First-principles data

## rhombohedral Be6Ni12Ba in R-3m, no. 166, (40-41)-oriented surface, no spin
r2SCAN results
surface energy γ: 2.03 J/m^2

## beta-SO3 in P21/c
r2SCAN results
net magnetic moment μ: 0.00 Bohr magnetons per atom

## rhombohedral BiI3 in R-3
r²SCAN+rVV10 results
net magnetic moment μ: 0.00 Bohr magnetons per atom

## tetragonal ZnThPN in P4/nmm, no. 129
r²SCAN+rVV10 results
net magnetic moment μ: 0.00 Bohr magnetons per atom

## KCuMn2O6 in P-31m
r²SCAN+U results
atomic volume: 13.7 Å3/atom

## purple plague (Al2Au) in Fm-3m, no. 225
PBE results
ρ: 7.49 g/cm^3
ΔE vs. competing phases: -147 meV per atom
cohesive energy: 3.74 eV/atom
DOS at the Fermi level: 0.31 per eV per atom
experiment: density = 7.71 g/cm³ (fcc, X-ray density from lattice constant)

## monoclinic V2TlCs3O6F2 in C2, no. 5
r2SCAN results
ΔH_f: -2.51 eV/atom

## Σ11(113) grain boundary in gold with segregated calcium
PBE results
interfacial energy of the grain boundary: -0.008 J/m^2
interfacial work of separation: 1.59 J/m^2
segregation energy of the most weakly bound segregant: -0.360 eV
dilation perpendicular to the boundary plane: 0.710 Å

## GaSb, doped with 10^19.33 cm⁻³ Be, grown at 700 °C with anion share 1
VASP (PBEsol with hybrid band edges) results
log10 of the free hole concentration p in cm⁻³: 19.33
log10 of the compensating charge density in cm⁻³: 16.58
chemical potential excess over saturation: -0.377 eV

## 4 µm of 2H-C, doped to 1e16 cm⁻³
PBEsol results
excess energy over the binary phases: 22.8 meV per atom

## layer of GaInPSb on −0.65%-strained InAs, starting with the cation plane
PBEsol results
magnitude of ε_barrier: 1.01 %

## rutile-type MgH2
r2SCAN results
net magnetic moment μ: 0.00 Bohr magnetons per atom

## tetragonal CaHI in P4/nmm, no. 129
HSE06 results
theoretical minimum direct energy gap: 4.50 eV

## Rh3Ag/Rh(111) surface (T = 100 °C)
RPBE energies in a Boltzmann average over cells with 0 to 3 CO results
adsorbed CO coverage: 0.50 ML

## trigonal MgI in P-3m1, no. 164
rev-vdW-DF2 results
ρ: 3.40 g/cm^3

## zinc-doped GaAs with a dopant concentration of 10^19.3 cm⁻³, annealed at 400 °C after growth at 600 °C, an anion share of 0.8 and a hydrogen partial pressure of 10^−1 bar
HSE (33% exact exchange) defect energies in mass action results
log10 of the free hole concentration p in cm⁻³: 19.30
log10 of the compensating charge density in cm⁻³: 16.64
chemical potential excess over saturation: -0.0517 eV